DFT results

| Crystal | System | Functional | Result |
|---|---|---|---|
| gaseous Sb(SH)⁻ | doublet, anion of: (sulfanyl)antimony | ωB97X-D3(BJ) | Sb–S separation 2.451 angstrom |
| gaseous SbS2 | name: antimony disulfide | ωB97X-D3(BJ) | r(Sb-S) (center to ligand) 2.205 angstrom; ∠S–Sb–S 125 degrees |